{"formula": "NaLiOsBr6", "sg": "P-31c", "xc": "r2SCAN+rVV10", "sizes of spin moments (with spin-orbit coupling, Os) [μB]": 1.11}
{"formula": "Ti2CuZn6", "sg": "Cmmm", "xc": "r2SCAN", "states at the Fermi level per eV per atom of its element (Ti 3d)": 1.49, "states at the Fermi level per eV per atom of its element (Cu 3d)": 0.081, "states at the Fermi level per eV per atom of its element (Zn 3d)": 0.012}
{"formula": "W6Mo", "sg": "R-3", "xc": "r2SCAN", "mean Bader basin volume (W) [Å³]": 16.1, "mean Bader basin volume (Mo) [Å³]": 14.8}
{"formula": "Mg6FeGa2", "sg": "P-62m", "xc": "r2SCAN", "electrons per atom (filled shells, Fe 3d)": 6.9, "band centre from the Fermi level (filled shells, Fe 3d) [eV]": -2.51, "electrons per atom (filled shells, Ga 4s)": 1.6, "band centre from the Fermi level (filled shells, Ga 4s) [eV]": -6.08, "electrons per atom (filled shells, Ga 4p)": 3.3, "band centre from the Fermi level (filled shells, Ga 4p) [eV]": -2.67}
{"formula": "LaPt2In7", "sg": "I4/mmm", "xc": "r2SCAN", "plasma frequency [eV]": 5.07, "rms Fermi velocity [×10⁵ m/s]": 8.75, "resistivity times mean free path [×10⁻¹⁶ Ω m²]": 17.7, "lowest plasma frequency [eV]": 3.91, "highest plasma frequency [eV]": 5.56, "resistivity times mean free path along best axis [×10⁻¹⁶ Ω m²]": 15.0}
{"formula": "KVO2(SeO4)·H2O", "sg": "P21/c", "xc": "r2SCAN", "distance to the next valence band [eV]": 0.00}
{"formula": "TlLa5Se8", "sg": "I-4", "xc": "r2SCAN+rVV10", "nearest neighbours (La–Se) [Å]": 3.01, "nearest neighbours (Tl–Se) [Å]": 3.19}
{"formula": "Cs8Sb2Po", "sg": "Immm", "xc": "r2SCAN+rVV10", "electrons per atom (filled shells, Cs 5p)": 6.0, "band centre from the valence band top (filled shells, Cs 5p) [eV]": -10.04, "electrons per atom (filled shells, Sb 5s)": 1.8, "band centre from the valence band top (filled shells, Sb 5s) [eV]": -7.11, "electrons per atom (filled shells, Sb 5p)": 4.8, "band centre from the valence band top (filled shells, Sb 5p) [eV]": -0.35}